Calculated properties

crystal  space group  method  result
MgMnV(PO4)2F2  P-1  r²SCAN+U  mean Mn spin magnetic moment including the spin polarization it induces 5 μ_B; mean V spin magnetic moment including the spin polarization it induces 1 μ_B
HfZr2Co2Pd2As4  Pm  r2SCAN meta-GGA  distance between the nearest cobalt and arsenic atoms 2.31 Å; distance between the nearest palladium and arsenic atoms 2.48 Å; distance between the nearest zirconium and arsenic atoms 2.65 Å; distance between the nearest hafnium and arsenic atoms 2.72 Å